Computed values

| Formula | System | Theory | Intrinsic atomic orbital charge on Re [e] | Intrinsic atomic orbital charge on the citrate ligand [e] | Mean intrinsic atomic orbital charge per oxo ligand [e] | Intrinsic atomic orbital charge on the hydroxide ligand [e] | Intrinsic atomic orbital charge on the water ligand [e] | Intrinsic atomic orbital charge on the most positive H [e] |
|---|---|---|---|---|---|---|---|---|
| aqueous-phase [ReO2(C6H6O7)(OH)(H2O)] | distorted octahedral, singlet, ligand bound by 1 alcohol O and 1 carboxyl O, protonated at carboxyl O ×2; ligand, in any protonation state: citrate | ωB97M-V/SMD//B3LYP-D4 with no outer waters | 2.24 | -0.93 | -0.54 | -0.32 | 0.09 | 0.436 |